Simulation summary

When electron-attachment-induced CO loss from gas-phase Ru(CO)₄ giving Ru(CO)₃⁻ is calculated with ωB97M-V//ωB97X-D3(BJ) (remark: not checked against measurements), the thermochemical threshold energy at 0 K is 0.03 eV. When Fe in place of Ti paired with a vacancy of O at the 180° domain wall on (100) in tetragonal BaTiO3 (with a and b clamped to SrTiO3, charge +1, defect at (0.5, 0.5, 0.5) and (0.5, 0.5, 0) of the non-polar parent's cell, one defect per 65 Å² of wall, wall moving held flat) is calculated with HSE06 on r2SCAN+rVV10 geometries (remark: not checked against measurements; the defect partly reverses its neighbours; uncorrected for its images' field, which can attract the wall; may not be converged with the cell's length), the barrier for the wall to step through the defect (easier direction) is 0.193 eV, the barrier for the wall to step through the defect (harder direction) is 0.194 eV, the highest overall climb for the wall to pass the defect (easier direction) is 0.437 eV and the highest overall climb for the wall to pass the defect (harder direction) is 0.471 eV. We ran RPBE-D3//r2SCAN+rVV10 on CoCp2 adsorbed on α-quartz SiO2(0001) with 9.7 geminal silanols per nm² (adsorbed without dissociation, 0.70/nm²) (remark: the same calculation in r2SCAN+rVV10 missed its lab check) and found that its adsorption energy (negative if bound) is -0.41 eV. We ran r²SCAN on N_O in amorphous In-Ga-Zn-O (In:Ga:Zn = 3:1:2) (at an O site with original In–O bond lengths of 2.07, 2.13 and 2.15 Å, EF at the CBM, referenced to ½N₂ and ½O₂) (remark: a learned potential made the glass; not checked against measurements, and a related check on crystals missed; one site in one model; includes a lasting rearrangement of the glass) and found that its formation energy (charge +1) is 4.89 eV. When a C atom (bonded to 3 H and C; C-C 1.53 Å; the highest in binding energy of 3 such) of gaseous N,N'-di-tert-butylacetamidine (HtBu-amd) (isolated molecule) is calculated with r2SCAN ΔSCF on r2SCAN+rVV10 geometries, the core-level C 1s binding energy (from the vacuum level, calibrated to one measured line) is 290.41 eV, the core-level C 1s binding-energy shift (relative to C bonded to 4 H in gaseous CH4) is -0.43 eV, the initial-state part of the C 1s shift (relative to C bonded to 4 H in gaseous CH4) is 0.37 eV and the final-state (screening) part of the C 1s shift (relative to C bonded to 4 H in gaseous CH4) is -0.80 eV. When the gas-phase reaction MoCl5 + cyclo[NHSiH2NHSiH2] → Mo(NHSiH2NHSiH2Cl)Cl4 (second reactant: a molecular model of a silazane ring of two Si; surface modeled: silicon nitride) is calculated with PBE0-D3(BJ)//ωB97X-D3(BJ) (remark: not checked against measurements; a structure keeps a stray imaginary mode), the reaction enthalpy at 298 K is -165.0 kJ/mol. When one H2O molecule in borophosphosilicate glass (Si₂₈B₆P₄O₇₅, B:P:Si = 3:2:14) (at the limiting constriction of one cell, ringed by 6 Si, 1 B, 1 P and 8 O atoms, centre 2.13 Å from the nearest atom of the unperturbed matrix, nearest contact H–O at 1.77 Å, in the transition state) is calculated with r2SCAN+rVV10 (remark: the glass is a bond-switching model; a lower path may be missing), the Bader charge of the molecule is 0.01 e, the longest bond length in the molecule is 0.980 Å, the largest displacement of an atom of the glass is 0.40 Å and the strain energy of the glass is 0.87 eV. We ran rev-vdW-DF2//r2SCAN+rVV10 on the reaction SiH4(g) → SiH3* + H* (dissociative adsorption; SiH3 goes to the Si rest atom and H to the Si adatom) at an adatom and the nearest rest atom (bare Si and bare Si) on clean adatom-covered Si(111)-(2×2) surface (cell cross-section 1.54 nm² parallel to the surface) (remark: not checked against measurements) and found that its adsorption energy before reaction (negative if bound) is -0.27 eV and its reaction energy (from the separated reactants to the product) is -1.70 eV.